Calculated properties

Task: estimate the r²SCAN result for PdPtSn2 [P21/m, monoclinic].
Answer: plasma frequency 6.16 eV, square root of the mean-square Fermi velocity 9.00 ×10⁵ m/s, product of resistivity and mean free path 12.3 ×10⁻¹⁶ Ω m², smallest principal plasma frequency 5.52 eV, maximum plasma frequency 6.67 eV and ρλ along the most favorable axis 10.8 ×10⁻¹⁶ Ω m²

Q: What does r²SCAN give for HfFeAs [P4/nmm, tetragonal]?
A: The plasma frequency is 2.37 eV, the square root of the mean-square Fermi velocity is 3.29 ×10⁵ m/s, the product of resistivity and mean free path is 30.4 ×10⁻¹⁶ Ω m², the smallest principal plasma frequency is 2.14 eV, the maximum plasma frequency is 2.48 eV and the ρλ along the most favorable axis is 28.1 ×10⁻¹⁶ Ω m².